[DFT-r2SCAN] wurtzite AlN in P63mc, C on N's site next to Y on Al's site, charge +3: Bader charge of N (one atom 3.0 Å from the defect's centre) = -2.37 e, Bader charge of N (mean over 2 atoms 3.1 Å from the defect's centre) = -2.26 e, Bader charge of N (one atom 3.3 Å from the defect's centre) = -2.39 e, Bader charge of N (mean over 2 atoms 3.4 Å from the defect's centre) = -2.38 e, Bader charge of Al (one atom 3.4 Å from the defect's centre) = 2.40 e, Bader charge of N (one atom 3.5 Å from the defect's centre) = -2.37 e
[DFT-r2SCAN] GaN, In–vacancy defect pair (InGa–VGa), q = -3: Bader charge of N (one atom 3.5 Å from the defect's centre) = -1.59 e, Bader charge of Ga (one atom 3.9 Å from the defect's centre) = 1.63 e, Bader charge of Ga (one atom 4.1 Å from the defect's centre) = 1.61 e, Bader charge of Ga (mean over 2 atoms 4.5 Å from the defect's centre) = 1.61 e